Relaxed structures from a DFT study of HfCp(NMe2)3 adsorbed on Ir(111), with a quarter layer of O in fcc hollows (2×2)

They can include metastable forms and reference structures, such as a clean host or a free molecule. Learned potentials proposed many of the starting structures, and made any amorphous part.

A slab (C11H23HfIr64N3O4), relaxed in r2SCAN+rVV10 with the first 32 atoms held:
106
Lattice="10.8437 0 0 -5.4218 9.3909 0 0 0 32" pbc="T T F"
Ir 0 1.565 5
Ir 2.711 1.565 5
Ir 5.422 1.565 5
Ir 8.133 1.565 5
Ir -1.355 3.913 5
Ir 1.355 3.913 5
Ir 4.066 3.913 5
Ir 6.777 3.913 5
Ir -2.711 6.261 5
Ir 0 6.261 5
Ir 2.711 6.261 5
Ir 5.422 6.261 5
Ir -4.066 8.608 5
Ir -1.355 8.608 5
Ir 1.355 8.608 5
Ir 4.066 8.608 5
Ir 1.355 0.783 7.213
Ir 4.066 0.783 7.213
Ir 6.777 0.783 7.213
Ir 9.488 0.783 7.213
Ir 0 3.13 7.213
Ir 2.711 3.13 7.213
Ir 5.422 3.13 7.213
Ir 8.133 3.13 7.213
Ir -1.355 5.478 7.213
Ir 1.355 5.478 7.213
Ir 4.066 5.478 7.213
Ir 6.777 5.478 7.213
Ir -2.711 7.826 7.213
Ir 0 7.826 7.213
Ir 2.711 7.826 7.213
Ir 5.422 7.826 7.213
Ir 5.426 0 9.383
Ir -1.353 2.345 9.383
Ir 6.781 2.343 9.406
Ir 1.361 2.356 9.432
Ir 4.072 2.35 9.393
Ir -2.707 4.691 9.379
Ir 0.001 4.689 9.378
Ir 2.72 4.693 9.384
Ir 5.423 4.689 9.393
Ir -4.067 7.043 9.384
Ir -1.341 7.035 9.429
Ir 1.359 7.047 9.393
Ir 4.059 7.034 9.429
Ir -5.419 9.384 9.377
Ir -2.712 9.385 9.378
Ir 2.709 9.386 9.398
Ir 0.038 1.577 11.628
Ir 2.664 1.573 11.626
Ir 5.474 1.595 11.626
Ir 8.087 1.594 11.639
Ir -1.346 3.914 11.555
Ir 1.348 3.878 11.598
Ir 4.06 3.912 11.585
Ir 6.789 3.856 11.63
Ir -2.667 6.282 11.633
Ir -0.031 6.268 11.606
Ir 2.745 6.282 11.611
Ir 5.393 6.294 11.629
Ir -4.067 8.607 11.563
Ir -1.376 8.565 11.612
Ir 1.347 8.598 11.592
Ir 4.076 8.564 11.631
O 4.077 0.795 12.881
O 9.481 0.785 12.882
O 6.787 5.467 12.877
O 1.379 5.494 13.048
H 4.022 3.941 13.319
H 1.144 8.479 13.317
H -1.319 4.045 14.042
H 4.561 6.465 14.168
H 0.858 2.5 14.27
H -1.81 6.928 14.49
H 3.184 2.96 14.594
C 3.858 3.813 14.572
C 1.037 8.362 14.584
H -1.422 8.644 14.652
H 4.899 3.558 14.8
H 2.095 8.218 14.822
H 0.687 9.38 14.784
C -0.7 3.937 14.929
N 0.213 7.338 14.929
C -1.202 7.649 15.045
C 0.448 3.127 15.05
N 3.385 4.977 15.085
C 4.398 6.019 15.163
Hf 1.277 5.497 15.289
H 5.362 5.61 15.488
H 4.076 6.806 15.843
H -1.509 7.614 16.098
C -0.908 4.594 16.166
C 0.952 3.283 16.367
H -1.707 5.284 16.389
H 1.83 2.802 16.773
N 1.938 6.487 17.014
C 0.105 4.18 17.059
H 0.635 8.146 17.104
H 3.327 4.961 17.476
C 1.289 7.558 17.743
C 2.816 5.801 17.947
H 0.228 4.513 18.078
H 2.032 8.237 18.188
H 3.583 6.484 18.342
H 0.681 7.17 18.58
H 2.263 5.417 18.82
